{"compound": "interstitial O near the a-SiO2/a-InGaZnO4 interface (model 2)", "system": "a-InGaZnO4, distance to interface 2 = 1.1 Å, q = +2: bonds to 2 In + 1 Zn, q = -2: bonds to 2 In + 1 Zn", "method": "r2SCAN", "remark": "one site in one model; a metastable level in HSE06; the glass itself may hold the carrier; the defect moves or rebonds away from this site; not converged with the cell's size; the same calculation in HSE06 missed its lab check", "ε(0/-1) − E_VBM, a-InGaZnO4 [eV]": 1.46}